{"formula": "Ca7Li2S14Si4Sr4", "sg": "P-3m1", "xc": "r2SCAN+rVV10 with independent particles and HSE06's gap", "polarization-dependent absorption edge shift [eV]": 2.22, "high-frequency dielectric constant ε∞ in the independent-particle approximation": 5.30, "theoretical maximum solar cell efficiency for a film 500 nm thick [%]": 27.9, "optical absorption coefficient α at 589 nm [per μm]": 1.58}
{"formula": "BaF2O3W", "sg": "P2_1", "case": "gap: HSE06, wavelength: 355, thickness: 500", "xc": "r2SCAN with independent particles and HSE06's gap", "polarization-dependent absorption edge shift [eV]": 0.32, "optical absorption coefficient α at 355 nm [per μm]": 0.00, "theoretical maximum solar cell efficiency for a film 500 nm thick [%]": 0.0, "high-frequency dielectric constant ε∞ in the independent-particle approximation": 3.19, "Abbe coefficient": 33.6}
{"formula": "O3SZr2", "sg": "P4/nmm", "xc": "r2SCAN with independent particles and HSE06's gap", "polarization-dependent absorption edge shift [eV]": 0.33, "high-frequency dielectric constant ε∞ in the independent-particle approximation": 6.95, "theoretical maximum solar cell efficiency for a film 500 nm thick [%]": 6.3, "optical absorption coefficient α at 589 nm [per μm]": 0.00}
{"formula": "CaIn2O4", "sg": "Fd-3m", "case": "gap: HSE06, wavelength: 589, thickness: 500", "xc": "r2SCAN with independent particles and HSE06's gap", "polarization-dependent absorption edge shift [eV]": 0.00, "optical absorption coefficient α at 589 nm [per μm]": 0.00, "theoretical maximum solar cell efficiency for a film 500 nm thick [%]": 0.0, "high-frequency dielectric constant ε∞ in the independent-particle approximation": 3.53, "Abbe coefficient": 32.3}
{"formula": "O6Sc2W", "sg": "P2/c", "case": "gap: HSE06, wavelength: 589, thickness: 500", "xc": "r2SCAN with independent particles and HSE06's gap", "polarization-dependent absorption edge shift [eV]": 0.14, "optical absorption coefficient α at 589 nm [per μm]": 0.00, "theoretical maximum solar cell efficiency for a film 500 nm thick [%]": 0.0, "high-frequency dielectric constant ε∞ in the independent-particle approximation": 4.90, "Abbe coefficient": 27.9}
{"formula": "O6Sc3V", "sg": "R-3", "xc": "r2SCAN+U with independent particles and r2SCAN+U's gap", "polarization-dependent absorption edge shift [eV]": 0.02, "high-frequency dielectric constant ε∞ in the independent-particle approximation": 4.62, "optical absorption coefficient α at 589 nm [per μm]": 0.09, "theoretical maximum solar cell efficiency for a film 30 nm thick [%]": 1.0}
{"formula": "Li2BaNb4O8", "sg": "P21/m", "xc": "r2SCAN+rVV10 with independent particles and HSE06's gap", "polarization-dependent absorption edge shift [eV]": 0.28, "high-frequency dielectric constant ε∞ in the independent-particle approximation": 7.70, "theoretical maximum solar cell efficiency for a film 500 nm thick [%]": 24.2, "optical absorption coefficient α at 589 nm [per μm]": 5.02}
{"formula": "orthorhombic Ga2Se3", "xc": "r2SCAN with independent particles and HSE06's gap", "polarization-dependent absorption edge shift [eV]": 0.88, "high-frequency dielectric constant ε∞ in the independent-particle approximation": 7.03, "theoretical maximum solar cell efficiency for a film 500 nm thick [%]": 18.0, "optical absorption coefficient α at 589 nm [per μm]": 0.97, "lab value": "Ga2Se3 (phase not stated): electronic permittivity = 8.9"}
{"formula": "Al5Nb3O12", "sg": "P63/mmc", "xc": "r2SCAN+rVV10 with independent particles and HSE06's gap", "polarization-dependent absorption edge shift [eV]": 1.90, "high-frequency dielectric constant ε∞ in the independent-particle approximation": 6.18, "theoretical maximum solar cell efficiency for a film 500 nm thick [%]": 8.8, "optical absorption coefficient α at 589 nm [per μm]": 0.00}
{"formula": "AsHg2O3", "sg": "P-31m", "xc": "r2SCAN with independent particles and HSE06's gap", "polarization-dependent absorption edge shift [eV]": 1.07, "high-frequency dielectric constant ε∞ in the independent-particle approximation": 5.17, "theoretical maximum solar cell efficiency for a film 500 nm thick [%]": 17.4}
{"formula": "TiVO3", "sg": "Pna21", "xc": "r2SCAN+U with independent particles and r2SCAN+U's gap", "polarization-dependent absorption edge shift [eV]": 0.01, "high-frequency dielectric constant ε∞ in the independent-particle approximation": 7.92, "optical absorption coefficient α at 589 nm [per μm]": 24.31, "theoretical maximum solar cell efficiency for a film 30 nm thick [%]": 14.1}
{"formula": "ordered Sr0.5Ca0.5O2", "sg": "C2/m", "case": "gap: HSE06, wavelength: 589, thickness: 500", "xc": "r2SCAN with independent particles and HSE06's gap", "polarization-dependent absorption edge shift [eV]": 0.23, "optical absorption coefficient α at 589 nm [per μm]": 0.00, "theoretical maximum solar cell efficiency for a film 500 nm thick [%]": 0.0, "high-frequency dielectric constant ε∞ in the independent-particle approximation": 3.10, "Abbe coefficient": 51.0}
{"formula": "AlCr12O48Rh7", "sg": "R3", "xc": "r2SCAN+U with independent particles and r2SCAN+U's gap", "polarization-dependent absorption edge shift [eV]": 0.01, "high-frequency dielectric constant ε∞ in the independent-particle approximation": 8.72, "optical absorption coefficient α at 589 nm [per μm]": 31.96, "theoretical maximum solar cell efficiency for a film 30 nm thick [%]": 20.3}
{"formula": "CuO", "sg": "C2/c", "case": "gap: own, wavelength: 589, thickness: 30", "xc": "r2SCAN+U with independent particles and r2SCAN+U's gap", "polarization-dependent absorption edge shift [eV]": 0.02, "optical absorption coefficient α at 589 nm [per μm]": 13.72, "theoretical maximum solar cell efficiency for a film 30 nm thick [%]": 13.7, "high-frequency dielectric constant ε∞ in the independent-particle approximation": 7.52}
{"formula": "AuKNaSb", "sg": "Pmmn", "xc": "r2SCAN+rVV10 with independent particles and HSE06's gap", "polarization-dependent absorption edge shift [eV]": 0.34, "high-frequency dielectric constant ε∞ in the independent-particle approximation": 9.86, "theoretical maximum solar cell efficiency for a film 30 nm thick [%]": 14.0, "optical absorption coefficient α at 589 nm [per μm]": 23.15}
{"formula": "delta-GaSe", "xc": "r2SCAN with independent particles and HSE06's gap", "polarization-dependent absorption edge shift [eV]": 1.39, "high-frequency dielectric constant ε∞ in the independent-particle approximation": 7.35, "theoretical maximum solar cell efficiency for a film 500 nm thick [%]": 17.9, "optical absorption coefficient α at 589 nm [per μm]": 1.11, "lab value": "GaSe (phase not stated): electronic permittivity = 7 (single crystal, optical dielectric constant)"}
{"formula": "FeLa2MoO6", "sg": "P2_1/c", "xc": "r2SCAN+U with independent particles and r2SCAN+U's gap", "polarization-dependent absorption edge shift [eV]": 0.08, "high-frequency dielectric constant ε∞ in the independent-particle approximation": 6.02, "optical absorption coefficient α at 589 nm [per μm]": 17.64, "theoretical maximum solar cell efficiency for a film 30 nm thick [%]": 11.1}
{"formula": "AsGaIn2S3", "sg": "P3m1", "xc": "r2SCAN with independent particles and HSE06's gap", "polarization-dependent absorption edge shift [eV]": 0.16, "high-frequency dielectric constant ε∞ in the independent-particle approximation": 7.48, "theoretical maximum solar cell efficiency for a film 500 nm thick [%]": 22.9, "optical absorption coefficient α at 589 nm [per μm]": 2.19}
{"formula": "ordered Ba0.125Sr0.875AcGaTiO6", "sg": "F-43m", "case": "gap: own, wavelength: 266, thickness: 500", "xc": "r2SCAN with independent particles and PBE0's gap", "polarization-dependent absorption edge shift [eV]": 0.00, "optical absorption coefficient α at 266 nm [per μm]": 0.00, "theoretical maximum solar cell efficiency for a film 500 nm thick [%]": 0.0, "high-frequency dielectric constant ε∞ in the independent-particle approximation": 4.15, "Abbe coefficient": 43.5}
{"formula": "MgP8Te", "sg": "P21/m", "xc": "r2SCAN+rVV10 with independent particles and HSE06's gap", "polarization-dependent absorption edge shift [eV]": 1.41, "high-frequency dielectric constant ε∞ in the independent-particle approximation": 9.20, "theoretical maximum solar cell efficiency for a film 500 nm thick [%]": 26.7, "optical absorption coefficient α at 589 nm [per μm]": 4.86}
{"formula": "AlCr6O24Rh3", "sg": "R3", "xc": "r2SCAN+U with independent particles and r2SCAN+U's gap", "polarization-dependent absorption edge shift [eV]": 0.00, "high-frequency dielectric constant ε∞ in the independent-particle approximation": 8.09, "optical absorption coefficient α at 589 nm [per μm]": 33.47, "theoretical maximum solar cell efficiency for a film 30 nm thick [%]": 18.7}
{"formula": "CuSbSeTe", "sg": "P3m1", "xc": "r2SCAN with independent particles and HSE06's gap", "polarization-dependent absorption edge shift [eV]": 0.03, "high-frequency dielectric constant ε∞ in the independent-particle approximation": 23.24, "theoretical maximum solar cell efficiency for a film 30 nm thick [%]": 22.3, "optical absorption coefficient α at 589 nm [per μm]": 75.70}
{"formula": "Lu2S4Zn", "sg": "P3m1", "case": "gap: HSE06, wavelength: 589, thickness: 500", "xc": "r2SCAN+rVV10 with independent particles and HSE06's gap", "polarization-dependent absorption edge shift [eV]": 0.17, "optical absorption coefficient α at 589 nm [per μm]": 0.38, "theoretical maximum solar cell efficiency for a film 500 nm thick [%]": 7.5, "high-frequency dielectric constant ε∞ in the independent-particle approximation": 5.78}
{"formula": "CoFe2O6Tc", "sg": "R3", "xc": "r2SCAN+U with independent particles and r2SCAN+U's gap", "polarization-dependent absorption edge shift [eV]": 0.02, "high-frequency dielectric constant ε∞ in the independent-particle approximation": 7.35, "optical absorption coefficient α at 589 nm [per μm]": 12.79, "theoretical maximum solar cell efficiency for a film 30 nm thick [%]": 13.4}